optB88-vdW+U gives cubic Gd1 In1 Pd2 (space group #225) (+2% biaxial (001) strain at constant perpendicular cell length) a net magnetic moment μ of 1.81 Bohr magnetons per atom. DFT-r2SCAN gives orthorhombic magnesium orthovanadate (space group #64) (+1% biaxial (001) strain at constant perpendicular cell length) (remark: without LO-TO splitting) a highest optical phonon frequency at Γ of 916 cm^-1. DFT (LDA) predicts that tetragonal Li1 Rb1 S2 Zn1 (space group #119) has an average volume per atom of 19.9 Å^3/atom. WC predicts that KBiW2O8 (space group I-4) has a formation enthalpy of -2.08 eV atom⁻¹. r2SCAN+D3(BJ) gives PdTa2S4Se2 (space group C2/m) a Pd-site bond length averaged over the 4 nearest neighbours of 2.393 Å. r2SCAN+D3(BJ) gives rhombohedral As2 Bi1 Sb1 (space group #160) (uniaxial [1-100] strain of +1%) an a-axis lattice constant of 4.041 Å, a unit-cell edge length c of 24.02 Å, a mass density of 7.092 g/cm^3, an average nearest-neighbor distance of 2.743 Å, a minimum first-shell distance around As of 2.713 Å and a maximum distance from As to its first-shell neighbors of 2.783 Å. DFT-HSE06 predicts that hexagonal Au1 La1 Sn1 (space group #186) (+2% biaxial (0001) strain at constant perpendicular cell length) has an energy relative to the unstrained structure of 12.70 meV/atom and an average in-plane stress (tensile positive) of 3.692 GPa. MACE-MPA-0+D3(BJ) (machine-learned potential) predicts that monoclinic Li3 Na5 S4 (space group #6) has an average volume per atom of 18.1 Å^3/atom. GFN1-xTB (tight binding) predicts that rhombohedral Al1 As2 Ga4 P3 (space group #160) ((10-10) biaxial strain, ε = +1.5%) has an energy relative to the unstrained structure of 3.934 meV/atom and an average in-plane stress (tensile positive) of 1.814 GPa. DFT-r2SCAN gives orthorhombic Co1 Ni1 Rh1 Ti1 (space group #47) an average volume per atom of 12.5 Å^3/atom. DFT-PBEsol predicts that cubic Al1 Ga3 Ge4 Pt4 (space group #215) (uniaxial [001] strain of +1%) has a lowest optical phonon frequency at Γ (imaginary shown as negative) of 80.85 cm^-1. DFT-PBEsol gives tetragonal Ga2 Rh1 (space group #140) (remark: doubtful) a DOS within ~0.2 eV of E<sub>F</sub> of 0.477 states/eV per atom.